First-principles data

| Compound | System | Functional | Remark | Work function φ [eV] |
|---|---|---|---|---|
| VWSe4 | 2D sheet, in-plane strain: +4%, biaxial | DFT (LDA) | - | 5.72 |
| FeCl2 | 2D sheet | DFT-PBEsol | - | 5.39 |
| NaC12 | 2D sheet | DFT-PBEsol | - | 3.59 |
| ReSSe | 2D sheet | DFT (r2SCAN) | doubtful | 4.22 |
| WPt2Se6 | 2D sheet, using the WPt2S6 cell parameters | DFT-PBEsol | - | 4.49 |
| HfVSSe3 | sheet | DFT (LDA) | - | 5.65 |
| NbWS2Se2 | sheet | DFT-PBEsol | doubtful | 5.82 |
| MoReS4 | 2D sheet | DFT-PBEsol | - | 4.51 |
| Cu2Sb2Se5 | 2D sheet | vdW-DF-cx | - | 5.02 |
| ReSTe | 2D sheet | PW91+SOC | doubtful | 3.87 |
| WSSe | 2D sheet | DFT (LDA) | doubtful | 5.07 |
| FeCoO4 | sheet, +3% biaxial strain in its plane | PBE+U | doubtful | 6.99 |